[RPBE] ScGeSbTe4 (I-4m2): E_form = -0.39 eV/atom